DFT results

Hf2SnC in R3m by r2SCAN => atomic volume 17.4 A^3/atom
Rb2EuMgSb2 in P-4m2 by r²SCAN+rVV10 => number of 4p electrons per rubidium atom in filled states 6.0, rubidium 4p band centre (filled states only, valence band top at zero) -12.93 eV, number of 5d electrons per europium atom in filled states 1.8, number of 4f electrons per europium atom in filled states 6.9, europium 4f band centre (filled states only, valence band top at zero) -0.04 eV, number of 5s electrons per antimony atom in filled states 1.6